DFT results

formula; case; functional; net spin moment of the cell [μB]; largest spin moment on one atom [μB]
cubic double perovskite Ba₂BiLuO₆; neutral V_{Ba}, 30 atoms/cell; DFT (LDA); 1.995; 0.121